DFT results

According to DFT-HSE06, a stack of SiO2 on Si(111) (model 2) (interface index 2) (remark: one small model of the interface; this method missed its lab check) has a valence band offset (VBM of Si less that of amorphous SiO2) of 3.59 eV and a conduction band offset (CBM of amorphous SiO2 less that of Si) of 2.75 eV. According to TASK, a stack of HfO2/SiO2 on Si(001) (model 2) (interface 2, the first interface of SiO2 with HfO2) (remark: one small model of the interface; the same calculation in HSE06 missed its lab check) has a valence band offset (VBM of amorphous SiO2 less that of amorphous HfO2) of -0.57 eV and a conduction band offset (CBM of amorphous HfO2 less that of amorphous SiO2) of -2.61 eV.